Simulation summary

Compound, Symmetry, System, Functional, Remark, Result
OH on Se's site in free-standing monolayer PdSe2 (pentagonal), -, -, r²SCAN+rVV10, such values missed their lab check, (+/0) charge transition level above the VBM -0.11 eV; donor ionization energy (+/0) 1.72 eV; defect level ε(+1/0) with respect to the vacuum level -5.73 eV; acceptor ionization energy (0/-) 1.00 eV; (0/-) charge transition level below the CBM 0.61 eV; defect level ε(0/-1) with respect to the vacuum level -4.61 eV
monoclinic HfO2, P21/c, "Sn on Hf's site next to interstitial O, charge 0, at a 3-fold site of O, C1 symmetry, local vibrational mode: the only one, mainly a stretch of O-O", r2SCAN, "its lab check passed, but had no case like this", change in harmonic vibrational frequency upon ¹⁸O labeling of the ¹⁶O atom of the defect -25.7 cm⁻¹; isotopic shift in harmonic frequency on substituting ¹⁸O for ¹⁶O at a site 1.48 Å from the defect's O -24.8 cm⁻¹